Formula & Case & Functional & Remark & Bond length N-C [Å] & Bond length N-Ta [Å] & Height above the adsorbate-free surface's top heavy atom [Å] \\
\hline
a-SiO$_2$ with OH coverage of 4.1 nm⁻² & N atom (in a molecule with no bond to the surface; bonded to 2 C and Ta; one of 4 alike) of intact adsorbed Ta(NMe2)5, adsorbate coverage of 0.69 per nm² & r2SCAN+rVV10 & one small patch, and a learned potential made the glass; the surface is metastable, as it has a lower form; at best metastable, as a reacted form is lower & 1.45 & 2.02 & 1.2 \\